Calculated properties

According to PBE+D3, Hg4S2SeTe (P3m1) (ordering with P3m1 symmetry, 30% of pairs unlike) has an energy relative to the P3m1 order with 20% unlike pairs of -0.614 meV/atom.